DFT results

crystal & space group & system & expt. & theory & result \\
\hline
LiBe3BO5 & P1 & - & - & DFT (r2SCAN) & magnetic moment 0.00 μB/atom \\
tetragonal calcium titanium oxide (Ca3Ti2O7) & I4/mmm & - & Ca3Ti2O7 (Cmc21): formation enthalpy = -3950.5 kJ/mol, or -3.412 eV/atom (298 K) & DFT (r2SCAN) & formation energy -3.37 eV/atom \\
rhombohedral thallium tantalum sulfide (TlTaS3) & R3m & - & - & DFT (r2SCAN) & formation energy -0.81 eV/atom \\
hexagonal intermetallic RbIrPb3 & P63/mmc & - & - & r2SCAN+rVV10 & density 10.10 g/cm³; energy above competing phases 120 meV/atom; cohesive energy 3.59 eV/atom; states at Fermi level 0.22 per eV per atom \\
orthorhombic Ti3BeBO & Cmcm & - & - & DFT (PBE) & density 4.52 g/cm³; energy above competing phases 31 meV/atom; cohesive energy 6.02 eV/atom; states at Fermi level 0.30 per eV per atom \\
tetragonal sodium cobalt sulfide (Na2CoS2) & P42/nmc & - & - & r2SCAN+rVV10 & volume 20.2 Å³/atom \\
trigonal lithium cobalt iron fluoride (LiCoFeF6) & P321 & - & - & r2SCAN+U & density 3.91 g/cm³; energy above competing phases 28 meV/atom \\
Fe3CoB2 & Cmcm & - & - & DFT (r2SCAN) & volume 9.0 Å³/atom \\
rhombohedral rubidium bismuth sulfide (RbBiS2) & R-3m & - & - & DFT (r2SCAN) & volume 28.9 Å³/atom \\
rhombohedral potassium yttrium telluride (KYTe2) & R-3m & - & - & hybrid DFT (HSE06) & calculated band gap 1.97 eV \\
orthorhombic YOBr & Pmmn & - & - & DFT (r2SCAN) & formation energy -3.17 eV/atom \\
rhombohedral cobalt tin oxide (CoSnO3) & R-3 & compare: mixture & - & DFT (LDA) & volume in LDA 10.84 Å³ per atom; formation energy in LDA -1.389 eV per atom; largest moment on an atom in LDA 2.40 μB \\
monoclinic lutetium platinum silicide (LuPt2Si2) & C2/m & - & - & DFT (r2SCAN) & bulk modulus 166 GPa \\
rhombohedral Y2PS & R-3m & - & - & DFT (r2SCAN) & formation energy -2.14 eV/atom \\
trigonal zinc beryllium manganese sulfide (Zn2Be5Mn3S10) & P3m1 & - & - & r2SCAN+rVV10 & formation energy -1.08 eV/atom \\
orthorhombic lithium gallium oxide (LiGaO2) & Pna21 & - & - & hybrid DFT (HSE06) & formation energy -2.12 eV/atom \\